Ta(NMe2)5 adsorbed on bare Cu2O(111), non-dissociative adsorption, θ = 0.81 nm⁻² / r²SCAN+rVV10 / closest bonding distance of adsorbate C to surface Cu: 2.36 Å / closest bonding distance of adsorbate Ta to surface O: 2.17 Å / closest bonding distance of adsorbate N to surface Cu: 1.94 Å / closest bonding distance of adsorbate H to surface Cu: 1.81 Å / largest change in tantalum-nitrogen bond length on adsorption: 0.351 Å / largest change in carbon-hydrogen bond length on adsorption: 0.048 Å
bare (-111) surface of monoclinic HfO$_{2}$, band of the umbrella of CH3 bonded to N (mixed with the antisymmetric deformation of CH3 bonded to Si; 4 modes per cell) at the reacting site after the step SiMe2(NMe2)2 → SiMe2(NMe2)* + NMe2*, computational cell 1.3 nm² in area / r²SCAN+rVV10 (remark: such values missed their lab check in r2SCAN+rVV10; the product may have lower forms) / harmonic vibrational frequency of the band's lowest mode: 1407 cm⁻¹ / upper end of the band's harmonic frequency range: 1453 cm⁻¹
layered hexagonal phase of GaN containing magnesium at 16.7% and silicon at 16.7% of the cation sites, constrained to stay flat, epitaxially strained to the (0001) plane of the wurtzite phase at -2% biaxial strain, single Ga$_{32}$Mg$_{8}$Si$_{8}$N$_{48}$ SQS / DFT-LDA (remark: not checked against measurements) / relative energy with respect to the wurtzite film: 619.9 meV per formula unit
uncovered (110) face of tantalum, C atom (in C14H17Ru; bonded to 2 C, and to 3 Ta of the surface) of reacted Ru(EtCp)2 (split into C14H17Ru (on Ta) and H (on Ta)), areal coverage of 0.81 per square nanometer / r²SCAN+rVV10 (remark: other products may be lower) / shortest C–C bond: 1.44 Å / d$_{max}$(C–C): 1.51 Å / minimum C–Ta bond distance to the substrate: 2.18 Å / largest C(adsorbate)–Ta(surface) bond distance: 2.40 Å / height h above the top non-H atom of the adsorbate-free slab: 1.5 Å
(111) surface of silicon with every outermost atom terminated by a single hydrogen atom, etch step (*Si)2SiI2 → the surface without it + SiI2(g) (SiI2 leaving; once the site has reacted with 1 HI), simulation box with 1.15 nm² in-plane area / rev-vdW-DF2//r²SCAN+rVV10 (remark: r2SCAN+rVV10 missed its lab check on desorption) / energy change on reaction to the separated products: 2.61 eV
aqueous reaction HF + H12OSi6 (SMILES O[SiH]1[SiH2][SiH2][SiH2][SiH2][SiH2]1) → SiHF(OH)(SiH2SiH2SiH2SiH2SiH3), pure water as a continuum only, non-dissociated solutes at 1 mol/L / PBE0-D3(BJ)/SMD//B3LYP-D4 (remark: checked against only a few measurements; the continuum hydrates HF too weakly) / Gibbs free energy change for the reaction at 25 °C: -89.5 kJ mol⁻¹
gas-phase formation of SnClF$_{3}$ and HCl from SnCl$_{2}$F$_{2}$ and HF by protonolysis / r²SCAN-D4//ωB97X-D3(BJ) / molar reaction enthalpy Δ$_{r}$H at T = 298 K: 30.6 kJ mol⁻¹
Cl adatom on freestanding monolayer 2H-WS$_{2}$ under 4% biaxial tensile strain / r²SCAN+rVV10 (remark: not checked against measurements) / formation enthalpy of the neutral defect with respect to Cl$_{2}$(g): 0.47 eV
the second transition state in the aqueous cleavage of the Si-Si bond of SiHF2-SiH3 (a cluster model of silicon) by water (helped by H3PO4), 3 further explicit waters, etchant at 1 mol/L, associative path; at this point: Si-Si breaks and H transfer / ωB97M-V/SMD//B3LYP-D4 / Si–Si(leaving group) Wiberg bond index: 0.36 / q$_{IAO}$(central Si): 1.65 e / intrinsic atomic orbital (IAO) charge of the departing silicon: -0.14 e
O(ads) on Ir(211) predosed with O to 5.5 atoms per nm², slab area 1.82 × 10⁻¹⁴ cm² per cell / RPBE//rev-vdW-DF2 (remark: the same calculation in rev-vdW-DF2 missed its lab check on clean surfaces; the search may have missed a lower arrangement of the layer) / formation energy w.r.t. H$_{2}$O(g) + H$_{2}$(g): 1.11 eV
Y adatom on porous free-standing graphene lacking one six-atom ring, the 6 dangling-bond edge atoms each capped by one F / HSE06+rVV10 on r²SCAN+rVV10 geometries (remark: the same calculation in r2SCAN+rVV10 missed its lab check; a lower state that displaces an atom of the sheet isn't counted) / −ΔE$_{ads}$ at the most stable site, relative to the free atom: 2.26 eV / energy of the lowest-energy site referenced to the adatom on the pristine sheet: -0.57 eV
the gas-phase protolysis Ga(CH3)3 + (CH3)2NNH2 → Ga(CH3N(CH3)NH)(CH3)2 + CH4 / transition-state theory with Eckart tunneling on ωB97M-V//ωB97X-D3(BJ) (remark: this method missed its lab check on rates) / log10 of the per-collision reaction probability at 100 °C in the high-pressure limit: -13.6 / log10 of the per-collision reaction probability at 200 °C in the high-pressure limit: -12.1 / log10 of the per-collision reaction probability at 300 °C in the high-pressure limit: -11.0 / log10 of the per-collision reaction probability at 400 °C in the high-pressure limit: -10.2
amorphous indium gallium zinc oxide with an atomic ratio of In:Ga:Zn = 1:4:1, hydroxyl's H at interstitial H (charge +1) / HSE06 on r²SCAN geometries (remark: such values missed their lab check, which had only other elements; a learned potential made the glass; some sites include a lasting rearrangement of the glass) / site-averaged ²H NMR quadrupolar coupling magnitude C_Q (6 sites whose oxygen is bonded to 1 indium and 1 gallium neighbours): 0.252 MHz / site-averaged ²H NMR quadrupolar coupling magnitude C_Q (3 sites whose oxygen is bonded to 1 indium and 2 gallium neighbours): 0.189 MHz / size of the quadrupole coupling C_Q of ²H (mean over the 4 sites where its O is bonded to 1 In, 1 Ga and 1 Zn): 0.245 MHz
reaction Ru(CH3)Cp(CO)2* → Ru(CH2)Cp(CO)2* + H* on Ru(0001) precovered with 7.5 NH per nm², slab area 1.59 × 10⁻¹⁴ cm² per cell / harmonic transition-state theory on optB88-vdW//rev-vdW-DF2 (remark: the same calculation in rev-vdW-DF2 missed its lab check on clean surfaces' barriers; the layer has a lower arrangement that the search missed; may be too fast, as any rise to the separated fragments isn't counted) / log10 of the forward rate coefficient in s⁻¹ at 200 °C: 1.7 / log10 of the forward rate coefficient in s⁻¹ at 300 °C: 3.6 / log10 of the forward rate coefficient in s⁻¹ at 400 °C: 4.9 / log10 γ (reaction probability per gas-phase collision with the surface, no blocking by the layer, 300 °C): 0.0
rutile tin(IV) oxide, P incorporated on the O sublattice (PO), charge state +3, off-site P (interstitial–vacancy-like), free-carrier scattering neglected, defect concentration 1×10²⁰ cm⁻³, directionally averaged / HSE06 (partly with r²SCAN force constants) + T-matrix and Boltzmann transport (remark: the same calculation in r2SCAN missed its lab check on dopants that give free carriers; the defect's scattering is probably a little low) / relative decrease in lattice thermal conductivity κ$_{L}$ at 300 K: 56 % / excess thermal resistivity at 300 K: 27 m K/kW
fluorinated wurtzite ZnO(10-10), with 11.9 F per nm², ligand transfer F* + BCl3 → Cl* + BFCl2, which hands Cl to a top Zn atom (originally bonded to 4 F and 1 O), 1.34 nm² cell / ωB97M-V//r²SCAN+rVV10 (remark: not checked against measurements; the surface is metastable, as it has a lower form) / most strongly bound state energy found, relative to the isolated reactants: -2.05 eV / energy of the separated products relative to the most strongly bound state found: 0.91 eV